formula & symmetry & case & theory & remark & atomic volume [Å³/atom] \\
\hline
SrRuSi3 & I4mm & - & PET-OMat-S (machine-learned potential) & - & 18.4 \\
Al4CuIr2Pt & C222, orthorhombic & - & r2SCAN & - & 13.7 \\
ordered Mg0.5Zn0.5Te & P-4m2, tetragonal & uniaxial strain ε = -1.2% along [001] & PBEsol & - & 30.5 \\
BiClSe & P3m1, trigonal & - & PBEsol+D3 & doubtful: it relaxed to a cell whose proportions differ from the given one's by over 8% & 28.1 \\
Mo8W & I4/mmm, tetragonal & +3.6% (100) biaxial strain & HSE06 & - & 16.2 \\
O4SiTi & I-4, tetragonal & - & LDA & - & 20.3 \\
MoNb2CN2 & I4/mmm & - & PBEsol & - & 10.4 \\
AlOSr3 & Pm-3m, cubic & - & optB88-vdW & - & 27.4 \\